DFT results

uncharged 180-degree domain wall in monolayer SnGeSe2 with the SnS structure (Sn and Se below, Ge and Se above), domain period of 10 cells (two walls), walls started on rows of upper-side metal atoms | r²SCAN+rVV10 (remark: not checked against measurements; the wall may be at a saddle, and functionals differ widely) | domain wall formation energy (< 0 when stripe domains are lower in energy) 117.20 meV/Å | wall width from the steepest gradient between rows 6.4 Å | maximum polar displacement between domain walls normalized to the single-domain value 1.1